DFT results

| Compound | Symmetry | System | Theory | Remark | Density of states within about 0.4 eV of the Fermi energy [states/eV per atom] |
|---|---|---|---|---|---|
| tetragonal CaPd<sub>2</sub>SiP | I4mm | - | LAK | - | 0.402 |
| tetragonal HfInN<sub>2</sub> | P4/nmm | 2:2 superlattice | r²SCAN | - | 0.164 |
| Zr8NiPtGa2 | P422 | - | r²SCAN | - | 1.137 |
| hexagonal BaMg<sub>3</sub>Ag<sub>2</sub> | P6/mmm | - | GGA-PBEsol | - | 0.573 |
| rhombohedral Ti<sub>2</sub>Co<sub>3</sub>Ir<sub>3</sub> | R-3m | 1:1 superlattice | HSE | doubtful: a missing or small moment may come from starting with too little spin, or none | 0.578 |
| tetragonal Ti<sub>6</sub>TlInN<sub>2</sub> | P4/mmm | 2:2 superlattice | r²SCAN | - | 1.026 |
| cubic ScPd | Pm-3m | - | HSE | - | 0.446 |
| trigonal ZrSeTe | P-3m1 | - | rev-vdW-DF2 | - | 0.290 |